HISS gives an Al2 Ga1 Ni4 Y1(11-20) slab (space group R-3m) (10.0 Å thick film) an electronic density of states near the Fermi level (within about 0.2 eV) of 0.388 states/eV per atom.